Calculated properties

## rhombohedral TiBaO3, +3% equibiaxial strain in (0001), other strain components zero
DFT-PBEsol results
remark: doubtful: the result may have an error that comes from the set-up or the analysis
directionally averaged hole effective mass (harmonic mean): 1.341 m0

## YCs3Br6 [No. 225], at p = 3 GPa
DFT-r2SCAN results
remark: doubtful
directionally averaged hole effective mass (harmonic mean): 2.258 m0

## In2Sc2YN5 [No. 1]
DFT (LDA) results
directionally averaged hole effective mass (harmonic mean): 0.817 m0

## InScYN3 [No. 107], (110) in-plane biaxial strain of +4.5%
DFT-PBE results
remark: doubtful
directionally averaged hole effective mass (harmonic mean): 0.374 m0

## orthorhombic tridymite (SiO2) [C2221], +3% uniaxial strain along [010], other dimensions held
DFT-PBE results
remark: doubtful
directionally averaged hole effective mass (harmonic mean): 2.608 m0

## Al2YLaO6 [No. 121], uniaxial strain ∥ [100]: -3.6%
DFT-PBEsol results
directionally averaged hole effective mass (harmonic mean): 0.952 m0
total energy per atom referenced to zero strain: 14.17 meV atom⁻¹
uniaxial stress (tension positive): -12.27 GPa

## Mg6O5S [No. 10], uniaxial strain ∥ [010]: -1.5%
DFT (LDA) results
remark: doubtful
directionally averaged hole effective mass (harmonic mean): 0.522 m0

## Zn5SSe3Te [No. 44], (001) in-plane biaxial strain of -1.5%
DFT (LDA) results
remark: doubtful
directionally averaged hole effective mass (harmonic mean): 0.465 m0

## ZnSnO2 [No. 99], at p = 1.5 GPa
r2SCAN+rVV10 results
directionally averaged hole effective mass (harmonic mean): 0.865 m0

## SnWO5 [I4mm]
DFT-PBEsol results
remark: doubtful
directionally averaged hole effective mass (harmonic mean): 1.510 m0

## Ga2InAlS6 [No. 146], applied [0001]–[1-100] shear of +3.6%
PBE+D3(BJ) results
directionally averaged hole effective mass (harmonic mean): 0.680 m0

## TaInC2 [No. 186]
DFT-PBEsol results
directionally averaged hole effective mass (harmonic mean): 1.062 m0

## GeC [No. 156], (0001) in-plane biaxial strain of -4.5%
GFN1-xTB (tight binding) results
directionally averaged hole effective mass (harmonic mean): 0.655 m0
total energy per atom referenced to zero strain: 66.26 meV atom⁻¹
mean in-plane stress σ_∥ (positive = tensile): -20.41 GPa

## NaLiBa2P2 [P-62m]
DFT-PBE results
directionally averaged hole effective mass (harmonic mean): 0.312 m0

## BiBa3NaO6 [No. 167]
DFT (LDA) results
directionally averaged hole effective mass (harmonic mean): 1.961 m0

## Sc3AlN4 [Cm]
DFT-r2SCAN results
directionally averaged hole effective mass (harmonic mean): 0.393 m0

## MgSiAs2O8 [No. 38], +2% [010] uniaxial strain, lateral dimensions fixed
mBJ results
remark: doubtful
directionally averaged hole effective mass (harmonic mean): 3.402 m0

## Al3B3N5P [No. 38]
rev-vdW-DF2 results
directionally averaged hole effective mass (harmonic mean): 1.480 m0

## SiGe [No. 156], applied [1-100]–[0001] shear of +1.5%
DFT-PBEsol results
remark: doubtful: the gap is so narrow that the bands may be inverted
directionally averaged hole effective mass (harmonic mean): 0.138 m0

## AlCuBr4 [No. 65]
DFT (LDA) results
remark: doubtful: the gap is so narrow that the bands may be inverted
directionally averaged hole effective mass (harmonic mean): 1.416 m0

## ScMgTe2I [No. 119]
DFT-PBEsol results
directionally averaged hole effective mass (harmonic mean): 0.919 m0

## InScN2 [No. 123]
DFT-PBE results
remark: doubtful
directionally averaged hole effective mass (harmonic mean): 0.542 m0

## 10H-SiC [No. 156], at p = 15 GPa
DFT-r2SCAN results
directionally averaged hole effective mass (harmonic mean): 0.641 m0
measured: SiC (4H, P63mc) at ambient pressure: hole mass 1 m_e (density-of-states)

## ScGaO3 [C2/m], -3% uniaxial strain along [100], other dimensions held
DFT-PBEsol results
directionally averaged hole effective mass (harmonic mean): 1.226 m0
total energy per atom referenced to zero strain: 7.638 meV atom⁻¹
uniaxial stress (tension positive): -6.501 GPa